Calculated properties

* amorphous HfO2 with 6.7×10¹⁴ OH/cm², reaction O-[C3H9Si]* + ZrCl4 → O-ZrCl3* + [C3H9Si]Cl at a full inhibitor layer of (dimethylamino)trimethylsilane (bound by SiMe3(NMe2) + H* → SiC3H9* + C2H7N; 2.5 per nm²), 1.19 nm² cell, gas at 10 Pa: transition-state theory on HSE06-D3(BJ)//r²SCAN+rVV10 (remark: not checked against measurements; one patch of a glass that a learned potential made; with estimated vibrations) log10(k/s⁻¹) from the adsorbed state at 250 °C 0.4